{"compound": "gaseous Hacnac⁺", "system": "doublet, cation of: 4-methylamino-3-penten-2-one", "method": "ωB97X-D3(BJ)", "Hirshfeld atomic spin population of oxygen": 0.14}
{"compound": "gaseous WOCl4(SMe2)⁻", "system": "doublet, anion of: tetrachloro(dimethyl sulfide)oxotungsten", "method": "ωB97X-D3(BJ)", "Hirshfeld atomic spin population of oxygen": -0.04, "min. Hirshfeld spin on one Cl atom": 0.05, "most positive spin population of an individual chlorine atom from Hirshfeld analysis": 0.06, "Hirshfeld spin population on the dimethyl sulfide ligand": 0.01}
{"compound": "gaseous CF3OCH3⁺", "system": "doublet, cation of: methyl trifluoromethyl ether", "method": "ωB97X-D3(BJ)", "Hirshfeld atomic spin population of oxygen": 0.62, "spin population from Hirshfeld analysis on the carbon atom carrying no hydrogen": 0.01, "min. Hirshfeld spin on one F atom": 0.00, "most positive spin population of an individual fluorine atom from Hirshfeld analysis": 0.01}